Simulation summary

We ran DFT-LDA on Hf substituting for In (site 2 of 2) in In2Ga5P7 (Cm) (1 in 4) (remark: doubtful: it includes the strain energy of another functional's geometry) and found that its substitution energy E_sub is 0.4 eV.
When Ni_Pd (6-fold site) in AlPdLu (#157) (site fraction 1/9) is calculated with HSE06 hybrid DFT, the substitution energy E_sub is 1.0 eV.
When Co substituting for Rh (site 2 of 3) in Ca2RuRh3Si4 (P-4m2) (1 in 12) is calculated with HSE06 hybrid DFT, the substitution energy E_sub is 2.0 eV.
When Sc substituting for Ca (next to 4 Ca and 12 Pt) in Ca3Pt8In (Cm) (1 in 9) is calculated with optB88-vdW (remark: doubtful: it includes the strain energy of another functional's geometry), the substitution energy E_sub is 0.4 eV.
We ran SevenNet-0 (machine-learned potential) on Zr_Cu in Cu3Au-type Cu3Pt (site fraction 1/24) and found that its substitution energy E_sub is -1.5 eV.
When Zn substituting for Cu in MgNi2Cu3 (C2/m) (1 in 18) is calculated with SevenNet-l3i5 (machine-learned potential), the substitution energy E_sub is -0.3 eV.
We ran BEEF-vdW on In_Zn in ZnRh4Ge2 (#123) (site fraction 1/4) (remark: doubtful: it includes the strain energy of another functional's geometry) and found that its substitution energy E_sub is 1.1 eV.
When Si_Cd in orthorhombic SnCd2O4 (site fraction 1/8) is calculated with r2SCAN+D3(BJ)-ATM, the substitution energy E_sub is 0.4 eV.